Computed values

With r2SCAN+U+rVV10, we obtain for the (100) surface of Cu2Ti5O12 (space group P2/c) a surface formation energy of 0.67 J m⁻².
Calculations on V$_3$Mn$_4$Co (space group Im$\bar{3}$m, cubic) with DFT-r2SCAN yield a shear modulus of 76 GPa and a Young's modulus of 190 GPa.
With r2SCAN+rVV10, we obtain for the (0001) RbLa$_4$InTe$_4$ surface (space group P$\bar{3}$m1, trigonal) a work function Φ of 2.63 eV.
With DFT-HSE06, we obtain for K3CuTe2 (space group R-3c) a formation energy from the elements of -0.93 eV per atom.
With DFT-r2SCAN, we obtain for Be$_2$In$_3$Al$_2$Si$_2$N$_9$ (space group Pna2$_1$, orthorhombic) a magnetization M of 0.00 μB/atom.
Calculations on Pb2ZnTeF4 (space group Pmn21) with DFT-r2SCAN yield a formation energy from the elements of -2.03 eV per atom.
With DFT-r2SCAN, we obtain for Ga3AlP4 (space group I-42m) a crystal density of 3.67 g/cm3, a ΔE vs. competing phases of 3 meV/atom and a cohesive energy E$_c$ of 3.78 eV per atom.
With r2SCANh, we obtain for Ag$_3$Sn$_5$P$_6$ (space group I$\bar{4}$3m, cubic) a formation energy from the elements of -0.04 eV per atom.
With r2SCAN+U, we obtain for Ca2HfTiO6 (space group R3) a magnetization M of 0.00 μB/atom.
With r2SCAN+rVV10, we obtain for a $\mathrm{V_{O}}^{×}$ center in Ba$_2$CuO$_3$ (space group Immm, orthorhombic) a M$_{tot}$(with vacancy) − M$_{tot}$(pristine) of 0.00 Bohr magnetons.
With r2SCAN+U, we obtain for Li$_5$Mo$_3$O$_{12}$ (space group P$\bar{1}$, triclinic) a B$_0$ of 33 GPa.
Calculations on In$_2$P$_3$N$_7$ (space group P$\bar{4}$2$_1$m, tetragonal) with DFT-r2SCAN yield a crystal density of 5.36 g/cm3, a ΔE vs. competing phases of 25 meV/atom and a cohesive energy E$_c$ of 4.46 eV per atom.
With r2SCAN with independent particles and HSE06's gap, where absorption reaches 1 per μm, we obtain for NaLiO (space group P4/nmm, tetragonal) (gap: HSE06, wavelength: 589, thickness: 500) a photon energy at α = 1 × 10⁴ cm⁻¹ of 5.11 eV.
Calculations on a $\mathrm{V_{O}}^{×}$ center in LiAc$_2$NbO$_6$ (space group P2$_1$/c, monoclinic) with DFT-r2SCAN yield a M$_{tot}$(with vacancy) − M$_{tot}$(pristine) of 0.00 Bohr magnetons.
Calculations on the (100) Os$_2$TiSn surface (space group Fm$\bar{3}$m, cubic) with r2SCAN+rVV10 yield a surface formation energy of 3.15 J m⁻².
Calculations on BaAl4S7 (space group Pmn21) with DFT-r2SCAN yield a computed bandgap of 3.59 eV.
Calculations on the (11-21) surface of PbGe2O6 (space group P-31m) with DFT-r2SCAN yield a surface formation energy of 1.40 J m⁻².
Calculations on the (103) MgNi$_2$As$_2$ surface (space group I4/mmm, tetragonal) (no spin) with DFT-r2SCAN yield a surface formation energy of 0.41 J m⁻².
Calculations on Na$_4$GaVN$_4$ (space group I222, orthorhombic) with DFT-HSE06 yield a computed bandgap of 2.94 eV.
Calculations on TiPd$_4$In$_3$ (space group Pmmn, orthorhombic) with DFT-r2SCAN yield a shear modulus of 27 GPa and a Young's modulus of 77 GPa.
With DFT-r2SCAN, we obtain for HfCd (space group P-3m1) a crystal density of 11.00 g/cm3, a ΔE vs. competing phases of 69 meV/atom, a cohesive energy E$_c$ of 3.74 eV per atom and a DOS at E$_F$ of 0.54 per eV per atom.
With DFT-r2SCAN, we obtain for B20-type manganese monogermanide a cell volume per atom of 14.3 Å3/atom.
With r2SCANh, we obtain for Ca$_8$Sn$_2$Te$_9$ (space group R$\bar{3}$m, rhombohedral) a cell volume per atom of 33.6 Å3/atom.
With the study of adsorption in HSE06 (starting from r2SCAN's structures), we obtain for the (001) TlSrPb$_2$SnV$_3$O$_{12}$ surface (space group P$\bar{1}$, triclinic) (slab: large) a HSE06 adsorption energy of OH of 1.34 eV.
With r2SCAN+rVV10, we obtain for CsK$_2$LiBaMg$_3$F$_{12}$ (space group Cmcm, orthorhombic) a formation energy from the elements of -3.64 eV per atom.
Calculations on cobalt monophosphide (CoP) (space group P2$_1$/c, monoclinic) with DFT-r2SCAN (remark: the magnetic order is undecided) yield a magnetization M of 0.01 μB/atom.
With DFT-r2SCAN, we obtain for the (110) TiOI$_2$ surface (space group Cmc2$_1$, orthorhombic) (remark: perhaps lowered by a distortion) a surface formation energy of 0.01 J m⁻².
With r2SCAN+rVV10, we obtain for Tl$_4$In$_3$AlS$_8$ (space group P4/nbm, tetragonal) a magnetization M of 0.00 μB/atom.
With DFT-PBEsol, we obtain for Na2SiO3 (space group Cmc21) a shear modulus of 35 GPa and a Young's modulus of 89 GPa.
Calculations on HfMo$_2$In$_2$C$_2$ (space group P6$_3$/mmc, hexagonal) with DFT-r2SCAN (remark: the magnetic order is undecided) yield a largest local moment of 0.08 Bohr magnetons, a saturation magnetic polarisation J$_s$ of 0.02 T, an abs(P(E$_F$)) of 11 % and an energy of the lowest non-ferromagnetic order relative to the ferromagnetic state of 1 meV per magnetic atom.
With r2SCAN+U, we obtain for gamma-copper molybdate (space group P$\bar{1}$, triclinic) a formation energy from the elements of -1.54 eV per atom.
With DFT-r2SCAN, we obtain for Rb$_2$LiAlF$_6$ (space group Fm$\bar{3}$m, cubic) a crystal density of 4.02 g/cm3 and a cohesive energy E$_c$ of 4.64 eV per atom.